Formula; Space group; Case; Theory; Remark; Mean electron mass [electron masses]; observed
In2TeSe; Cm; 2D sheet, N = 2 layers; LDA; -; 0.13; -
rhombohedral Bi2Te3; R-3m; -; r2SCAN+D4; -; 0.13; electron mass 0.58 m_e (tetradymite, density-of-states)
CsK3Ag2Bi2; Pm; -; PBE+D3(BJ); -; 0.18; -
AgAlSeTe; Cc; -; PBE; -; 0.11; -
Sb2SeSI2; Pmc21; -; r2SCAN+rVV10; -; 0.33; -
Cs2BrI; P4/mmm; -; WC; -; 0.29; -
MnP2GeSe6; C2; -; rev-vdW-DF2; -; 1.49; -
InGaBAlP4; Pm; -; PW91; -; 0.47; -
Pb2ZrTiO6 (PZT 50/50); P4/mmm; -; r2SCAN; doubtful; 0.80; -
In2GaAl3Sb2As4; Cm; -; r2SCAN; -; 0.07; -
InS (indium monosulfide); C2/m; 2D sheet, N = 3 layers; LDA; -; 0.33; -
Sn2SiGeO8; Immm; -; LDA; -; 0.25; -
In2Al2BAs5; Cm; -; LDA; -; 0.11; -
InGa3Se4; Cm; 2D sheet, N = 2 layers; rev-vdW-DF2; -; 0.14; -
BaCaMoWO8; I-4; -; PBE; -; 2.40; -
In2TaVO8; Amm2; -; PBEsol; -; 2.62; -
HgMgZn4S4Se2; Cm; -; r2SCAN; -; 0.17; -
Al3InGa2Se4S2; Cm; -; PBE+D3(BJ); doubtful; 0.46; -
WMoS3Te; Pm; -; rev-vdW-DF2; doubtful; 0.65; -
In3AlO6; Cm; -; PBE; -; 0.19; -
YScAlInN4; Pmm2; -; WC; -; 0.67; -
CsRbPtCl6; F-43m; -; r2SCAN; -; 0.96; -
ZrTiCl8; P2; -; PBE+D3(BJ); doubtful; 5.56; -
LaYH6O6; P-6; -; LDA; -; 0.55; -
SnSiO4; C2; -; PBE+D3(BJ); -; 0.64; -
Ga2Al2SiO8; Cm; -; PBE; -; 0.35; -
LuGe2NbO8; I-4m2; -; PBE; -; 2.02; -
rhombohedral bismuth triiodide; -; 2D sheet, N = 2 layers; r2SCAN+D3(BJ); doubtful: the result may have an error that comes from the set-up or the analysis; 0.45; -
Mg3ZnSi4N8; P1; -; PBE; -; 0.35; -
Ti2GeO6; C2; -; r2SCAN; doubtful; 1.91; -
Ge2SSe; P21/m; -; rev-vdW-DF2; -; 0.25; -
MgCd2ZnO4; Amm2; -; PBE; -; 0.16; -